Computed values

Compound; Case; Method; Remark; Result
reaction AlCl* + H* → Al* + HCl* on Al-terminated γ-TiAl(110); -; r2SCAN+rVV10//rev-vdW-DF2; "the same calculation in rev-vdW-DF2 missed its lab check; the slab's lower magnetic state isn't used"; Ea relative to separately adsorbed reactants 2.88 eV
molecular O2 at an interstitial site in a-InGaZnO4 with a reduced density of 5.53 g/cm³; mean across sites adjacent to voids; HISS; "a learned potential made the glass; not checked against measurements, and a related check on crystals missed"; "(0/−2) level's depth below the conduction band minimum 0.72 eV; (0/−1) level's depth below the conduction band minimum 0.88 eV; (−1/−2) level's depth below the conduction band minimum 0.56 eV"